Calculated properties

In3Sb2As (I4/mmm) was studied in PET-OMat-S (machine-learned potential), where its volume equals 27.3 Å³/atom.